Computed values

When an In atom (bonded to 4 O; to 5 O without the defect; 2.29 Å from the defect) at an O vacancy (charge +2; the missing O was bonded to 3 In; nearest metals In at 2.2 Å, In at 2.3 Å, In at 2.4 Å, Zn at 2.8 Å and Ga at 3.4 Å) in amorphous InGaZnO4 (cooled at 3 K/ps) is calculated with LAK on r2SCAN geometries (remark: such values missed their lab check, which had only other elements; a learned potential made the glass; includes a lasting rearrangement of the glass; the sign means little, as η is near 1), the ¹¹⁵In quadrupolar coupling constant C_Q is 187 MHz.